Computed values

Q: What does r²SCAN+SOC give for ScIrCoIn [F-43m]?
A: The mean density of states in a window of roughly ±0.2 eV centred on E_F is 0.364 states/eV per atom.

Q: What does HSE06 give for the (110) facet of MnP-type iridium monosilicide [Pnma, no. 62] (8.4 Å film)?
A: The mean density of states in a window of roughly ±0.2 eV centred on E_F is 0.325 states/eV per atom.